First-principles data

With PBE, we obtain for tausonite (SrTiO3) ((110) in-plane biaxial strain of -1.2%) a strain-induced change in total energy of 4.235 meV per atom and a direction-averaged in-plane stress σ_ip (positive for tension) of -4.446 GPa.